r²SCAN+rVV10 predicts that a 4-layer stack of BN in Ab Ba Ab Ba stacking (bottom-up stacking notation, uppercase anions) has a lattice const. (fixed to the 1L value) of 2.498 Å.

LDA gives a 4-layer WSe2 slab with stacking order AbA-BcB-AbA-BaB (bottom-up stacking notation, uppercase anions) (remark: not checked against measurements) a lattice const. (fixed to the 1L value) of 3.252 Å, an electrostatic potential jump from the vacuum below to the vacuum above of -1.0 mV and an out-of-plane polarization P_2D (positive upward) of -0.009 pC/m.

LDA predicts that a 4-layer stack of WS2 in AbA BaB AcA CaC stacking (sites lettered from the bottom, anions in capitals) (remark: not checked against measurements) has a lattice const. (fixed to the 1L value) of 3.131 Å, an electrostatic potential jump from the vacuum below to the vacuum above of -78.6 mV and an out-of-plane polarization P_2D (positive upward) of -0.696 pC/m.

rev-vdW-DF2 predicts that a 4-layer stack of MoS2 in AbA BcB CbC BaB stacking (sites lettered from the bottom, anions in capitals) (remark: not checked against measurements) has a lattice const. (fixed to the 1L value) of 3.163 Å, a per-interface interlayer cohesive energy of 22.69 meV/Å², an electrostatic potential jump from the vacuum below to the vacuum above of -126.1 mV and an out-of-plane polarization P_2D (positive upward) of -1.117 pC/m.

LDA gives 1L-Ga2Se3 (α-In2Se3 type) (with +1% biaxial strain applied, after relaxing an initially polar structure, 4-fold metal sites below 6-fold metal sites) (remark: not checked against measurements) an a of 3.773 Å, a thickness measured from the bottom atomic plane to the top atomic plane of 6.22 Å, a height of the middle anion above the metals' mean of 0.380 Å, an out-of-plane polarization P_2D (positive upward) of -10.51 pC/m, an out-of-plane electrostatic potential difference Δφ, vacuum above minus below of -1.187 V and a mean in-plane 2D stress (positive if tensile) of 1.27 N/m.

LDA predicts that a stack of α-In2Se3 (fourfold side down), α-In2Se3 (fourfold side down) and α-In2Se3 (fourfold side up) (bottom to top) in AbBcA CaAbC BaCcB stacking (bottom-up stacking notation, uppercase anions) (remark: not checked against measurements) has a lattice const. (fixed to the 1L value) of 3.982 Å.